Calculated properties

reaction Ni(iPr-amd)2* + H* → Ni(iPr-amd)* + HiPr-amd* on Ni/Si-terminated NiSi(111), HiPr-amd: N,N'-diisopropylacetamidine, iPr-amd: N,N'-diisopropylacetamidinate
functional: rev-vdW-DF2
remark: the surface itself rearranges
Ni-N bond length in the transition state (breaking bond): 3.34 angstrom
d_TS(N-H), forming bond: 1.39 angstrom
abs(ν_imag) at the TS, rigid slab: 1297 cm^-1
Bader charge on the adsorbate in the transition state (net): -1.33 e
ZPE correction to the forward barrier: -0.08 eV